Compound  Space group  Case  Method  Result
Rb2Mn(SO4)2·6H2O  P21/c  -  r2SCAN+U  isochoric specific heat at 298 K 0.793 J/(g K)
In1 Sb4 Te7  P-3m1, trigonal  -  r2SCAN+rVV10  nearest neighbours (Sb–Te) 3.00 Å; nearest neighbours (In–Te) 3.07 Å
Au2 Ba1 O4  I4_1/a, tetragonal  hole transport  HSE06+SOC  Seebeck coefficient at 300 K (doping 1e+18 per cm³) 696 μV/K; Seebeck coefficient at 300 K (doping 1e+19 per cm³) 500 μV/K; Seebeck coefficient at 300 K (doping 1e+20 per cm³) 313 μV/K; Seebeck coefficient at 300 K (doping 1e+21 per cm³) 170 μV/K
Cs3NaPb4  Cmcm  -  r2SCAN meta-GGA  isochoric specific heat at 298 K 0.158 J/(g K)